{"formula": "orthorhombic KFe₂S₃", "sg": "Cmcm", "xc": "r2SCAN shifted to the HSE06 gap", "n_a(589 nm)": 2.95, "real part of the refractive index for E ∥ b at 589 nm": 2.38, "refractive index n in the crystallographic c direction at λ = 589 nm": 3.00}
{"formula": "triclinic Rb₂U₃O₈(IO₃)₄", "sg": "P1̄", "xc": "r2SCAN shifted to the HSE06 gap", "refractive index at 589 nm for light polarized nearly perpendicular to the ab plane": 1.84, "refractive index at 589 nm in a direction 33° from the b axis": 1.97, "refractive index at 589 nm in a direction 35° from the a axis": 2.00}
{"formula": "BiSnS2Cl", "sg": "C2/m", "xc": "r2SCAN+rVV10 shifted to the HSE06 gap", "n at 589 nm along the indicatrix axis 32° from the crystallographic c axis": 3.39, "real part of the refractive index for E ∥ b at 589 nm": 3.79, "refractive index at 589 nm in a direction 30° from the a axis": 4.34}
{"formula": "rhombohedral CaPd(BO₃)₂", "sg": "R3̄", "xc": "r2SCAN shifted to the HSE06 gap", "ordinary refractive index at 589 nm": 2.45, "refractive index n in the crystallographic c direction at λ = 589 nm": 2.08}